First-principles data

MACE-MPA-0 (machine-learned potential) gives PbSnCSe (R3m) (remark: doubtful: it includes the strain energy of another functional's geometry) a formation energy of 0.58 eV/atom.

PBE gives Ga2Al2GeO8 (C2/m) (remark: doubtful: it includes the strain energy of another functional's geometry) a formation energy of -2.18 eV/atom.

LDA gives ordered Ge1.5Si1.5N4 (C2, No. 5) a formation energy of -0.87 eV/atom.

r2SCAN gives elpasolite LaLiCs2I6 a formation energy of -1.86 eV/atom.

r2SCAN+rVV10 predicts that MnZnF4 (P4/mmm, No. 123) (remark: doubtful: it includes the strain energy of another functional's geometry) has a formation energy of -2.68 eV/atom.

PBEsol predicts that CuAu-ordered In0.5Ga0.5Sb has a formation energy of -0.08 eV/atom.

PBEsol gives Co2Fe5 (Fmmm, No. 69) a formation energy of 0.01 eV/atom.

PBEsol predicts that ordered CsAuBr2.5I0.5 (Fmm2, No. 42) (remark: doubtful: it includes the strain energy of another functional's geometry) has a formation energy of -0.99 eV/atom.

MACE-MPA-0+D3(BJ) (machine-learned potential) gives Cd2SnZnO4 (Pm) a formation energy of -1.27 eV/atom.

PBEsol predicts that ordered Hg0.5Zn0.5S0.375Te0.625 (P3m1, No. 156) has a formation energy of -0.28 eV/atom.

PBEsol gives Co2RhTa (P4/mmm, No. 123) a formation energy of -0.37 eV/atom.

PBEsol predicts that CuAu-ordered Ga2PAs (P-4m2) has a formation energy of -0.35 eV/atom.